DFT results

- MoS2, sheet, +3.6% biaxial strain in its plane: non-SCC DFTB+LJ (tight binding) lowest zone-centre optic mode frequency (negative when imaginary) 475.7 cm^-1
- Al₂CS in R3m, No. 160, -1.2% biaxial strain in the (0001) plane: HSE06@PBE calculated VBM–CBM gap 1.71 eV
- PbZrSr₂O₆ in Amm2, No. 38: PBE enthalpy of formation -2.45 eV/atom
- Ga₄Mn in Im3̄m, No. 229, +3% uniaxial strain along [111]: PBEsol net magnetic moment μ 0.00 μ_B/atom
- Zr₂SrCaO₆ in P4/mmm, No. 123: PBEsol ρ 4.832 g cm⁻³, average nearest-neighbor distance 2.224 angstrom, length of lattice vector a 4.117 angstrom, c 8.233 angstrom, average of the 6 shortest interatomic distances from the Zr site 2.059 angstrom
- ZrSnS4, sheet: rev-vdW-DF2 conduction band minimum below the vacuum level 6.57 eV
- Ni₂CoFeB₂ in Fmm2, No. 42, +0.75% shear strain between [100] and [010]: LDA DOS within ~0.2 eV of E_F 0.874 states/eV per atom, degree of spin polarisation around E_F -40.51 %, largest local magnetic moment (spin contribution) 2.224 μ_B
- GeBi₂In₂Se₇ in P3̄m1, No. 164: LDA calculated VBM–CBM gap 0.00 eV
- InScAl₂N₄ in P2/m, No. 10, +0.8% uniaxial strain along [001]: SCAN calculated minimum direct band gap 2.358 eV
- Bi₂Ni₂TiSr in R3m, No. 160, +1.6% biaxial strain in the (0001) plane, other dimensions held: PBEsol strain energy 5.821 meV atom⁻¹, average in-plane normal stress (+ tensile, − compressive) 2.763 GPa
- Sn₃ZrS₈ in R3̄m, No. 166, +0.75% biaxial strain in the (0001) plane: PBE (remark: doubtful) hole conductivity effective mass (directional harmonic mean) 1.030 mₑ
- HfGe₂SiO₈ in P3, No. 143, +2.4% biaxial strain in the (0001) plane: CHGNet 0.3.0 (machine-learned potential) strain energy 2.582 meV atom⁻¹, average in-plane normal stress (+ tensile, − compressive) 0.843 GPa
- HfIn₂CdO₆ in P6̄m2, No. 187: LDA enthalpy of formation -2.05 eV/atom
- Ru₂EuBP in Cmcm, No. 63: PBE+U enthalpy of formation -0.44 eV/atom
- Mo₂WNbS₈ in P3m1, No. 156, -0.75% uniaxial strain along [1-100]: PBE+D3(BJ) cell volume per atom 17.5 Å³ per atom
- SnGe₃Se₂Te₂ in Pm, No. 6: PBEsol hole conductivity effective mass (directional harmonic mean) 0.302 mₑ